DFT results

At the r2SCAN level, the (010) facet of orthorhombic MoZrGe in Pnma (5.3 Å thick film) shows a surface energy per unit area of 2.4 J/m^2.
According to SevenNet-0 (machine-learned potential), trigonal MnAgSe2 in P-3m1 has a C44 of 10.22 GPa, a Voigt-Reuss-Hill Poisson ratio ν_VRH of 0.392, a polycrystalline longitudinal elastic wave velocity vl of 3.573 km/s, a polycrystalline transverse sound velocity of 1.505 km/s and an elastic-constant Debye temperature TD of 184.3 K.
At the PBEsol level, the (11-20) facet of hexagonal Al3Rh in P63/mmc (4.3 Å thick film) shows a work function of 4.7 eV.
According to HSE06, an Al_Ga center (site 5 of 8) in monoclinic Ga8P2As5Sb in Pm (1-in-16 replacement) (remark: doubtful: it includes the strain energy of another functional's geometry) has a substitution energy of -0.3 eV.
At the r2SCAN level, Te substituting for Bi in RbKAuBi in Ama2 (1 in 8) (remark: doubtful) shows a substitution energy of -0.5 eV.
According to r2SCAN, the (11-20) facet of hexagonal Cu2Hf in P6/mmm (10.6 Å thick film) has a surface energy per unit area of 2.2 J/m^2.
According to PET-OMat-S+D3(BJ) (machine-learned potential), tetragonal ZnBeS2 in I-42d has a formation energy of -1.0 eV/atom.
According to r2SCAN+SOC, a neutral Hf vacancy (6-fold site) in Hf3SnN2 in P63/mmc (36-atom cell) has an average DOS within approximately ±0.4 eV of the Fermi level of 0.289 states/eV per atom.
According to r2SCAN, Ba3SrCu2As2O2 in Pm has a calculated bandgap energy of 0.7 eV.
According to r2SCAN+SOC, Zr substituting for Hf in Hf3Ti3GeSi2 in P31m (1 in 9) has an average DOS within approximately ±0.4 eV of the Fermi level of 0.602 states/eV per atom.
At the PET-OMat-S (machine-learned potential) level, the (100) facet of tetragonal Ta2ZrN in P4/nmm (6.6 Å thick film) shows a surface energy per unit area of 2.3 J/m^2.
According to HSE06, cubic SnS2 in Fm-3m has a calculated bandgap energy of 0.0 eV. Experimentally, SnS2 (P-3m1) has a band gap of 2.17 eV.